Computed values

* Ni₃Pt₂, film, in (100) orientation,, t_film ≈ 8 Å, surface ∥ parent {211}_cubic, outermost Pt → Mn: DFT-PBE total magnetic moment per atom 1.32 μB/atom
* AlNiCo(112̄0) surface (space group No. 156), 3.9 Å thin film: DFT-PBEsol total magnetic moment per atom 0.46 μB/atom
* NaCl-type chromium(II) telluride: r²SCAN+rVV10 total magnetic moment per atom 2.00 μB/atom [experimental value: CrTe (P63/mmc): saturation moment per atom 1.25 μB]
* TiMnAsSb(112̄0) surface (space group No. 156), 5.6 Å thin film: DFT-PBE total magnetic moment per atom 0.84 μB/atom
* GdSb (space group Fm-3m), (001) surface, 15.3 Å film: DFT (LDA) total magnetic moment per atom 3.49 μB/atom
* β-cobalt metal(111) surface, 6.0 Å thin film: DFT-PBE total magnetic moment per atom 1.67 μB/atom
* ordered MnP₀.₅As₀.₅(010) surface (space group No. 26), 5.9 Å thin film: AM05 total magnetic moment per atom 0.97 μB/atom
* CoNi (space group Fd-3m), (001) surface, 6.9 Å film: DFT (r2SCAN) (remark: doubtful) total magnetic moment per atom 1.29 μB/atom
* SrCaRu2O6 (space group I-42m): DFT-PBE total magnetic moment per atom 0.34 μB/atom
* Fe₃Re(0001) surface (space group No. 194), 8.1 Å thin film: DFT-PBE total magnetic moment per atom 0.48 μB/atom
* AlCuCo(110) surface (space group No. 216), 3.9 Å thin film: DFT-PBE total magnetic moment per atom 0.28 μB/atom
* PtMnS₄ (space group No. 10), free-standing 2D crystal, 1L: DFT-PBE total magnetic moment per atom 0.50 μB/atom
* NiFeMn(110) surface (space group No. 47), 6.0 Å thin film: DFT (r2SCAN) total magnetic moment per atom 2.35 μB/atom
* NiIr₂, film, in (0001) orientation,, ≈13-Å-thick layer, film plane {111} in the underlying cubic frame: DFT-PBE total magnetic moment per atom 0.25 μB/atom
* MoFeAs₂(100) surface (space group No. 31), 10.0 Å thin film: DFT-PBE total magnetic moment per atom 0.60 μB/atom
* TaCrN₂(010) surface (space group No. 8), 6.2 Å thin film: DFT (LDA) (remark: not the ground state) total magnetic moment per atom 0.16 μB/atom